Computed values

Q: What does vdW-DF give for the (1 1 0) face of α-WB (6.6 Å thick film)?
A: The work function Φ is 4.62 eV.

Q: What does DFT-PBEsol give for the (1 1 1) face of NiSi₂ (space group Fm3̄m) (12.4 Å thick film)?
A: The total density of states (TDOS) at EF is 0.334 states/eV per atom.

Q: What does optB88-vdW give for a neutral silicon-site vacancy (V(Si)) (next to 1 Ge, 1 Si and 2 Sn) in ordered Sn₀.₂₅Ge₀.₁₂₅Si₀.₆₂₅ (space group P4̄2m) (32-atom supercell, elemental reference states) (remark: doubtful: it includes the strain energy of another functional's geometry)?
A: The formation enthalpy is 1.59 eV.

Task: estimate the MEAM (force field) result for the (3 1 1) face of CoCu₂ (space group Fm3̄m) (8.2 Å thick film).
Answer: γ_surf -0.17 J m-2

Task: estimate the PBE0@PBE result for a freestanding sheet of r-BN (layer count 2) (remark: doubtful).
Answer: ionization energy 6.93 eV

Task: estimate the r2SCAN+D3(BJ) result for a neutral Te vacancy (site 4 of 6) in Bi2SbTe3 (space group P3m1) (36-atom cell, from the pure elements) (remark: doubtful: it includes the strain energy of another functional's geometry).
Answer: formation enthalpy 1.85 eV

Task: estimate the DFT-PBE result for the (010) surface of HfNbO4 (space group Pmmn) (5.4 Å film).
Answer: electronic density of states near the Fermi level (within about 0.2 eV) 0.339 states/eV per atom

Q: What does DFT-r2SCAN give for the (1 0 0) face of La₂Ni₂In (space group P4/mbm) (3.8 Å thick film)?
A: The electronic density of states near the Fermi level (within about 0.2 eV) is 0.664 states/eV per atom.

Q: What does DFT-PBEsol give for ordered SrTe₀.₂₅Se₀.₇₅ (space group Pm3̄m)?
A: The hole effective mass (harmonic mean over directions) is 0.365 m0, the shear modulus (VRH average) is 26.78 GPa, the E_Hill is 66.32 GPa, the max. Γ phonon freq. (computed cell) is 168.7 1/cm, the alloy formation enthalpy from the Fm3̄m parent compounds SrTe and SrSe is 32.02 meV per atom and the Poisson's ratio νH in the Hill approximation is 0.238.

Q: What does DFT-PBE give for substitutional nitrogen on the oxygen site (N(O)) (site 1 of 8) in SiO₂ (space group P1) (site fraction 1/16)?
A: The energy of substitution is 5.15 eV.

Task: estimate the WC result for Au3Y3Se4S2 (space group R3).
Answer: average volume per atom 25.4 Å^3/atom

Q: What does DFT-PBE give for Sb3Al2GaP2As4 (space group Cm)?
A: The alloy formation enthalpy from the Cm parent compounds Sb₃Ga₃P₂As₄ and Sb₃Al₃P₂As₄ is 2.471 meV per atom.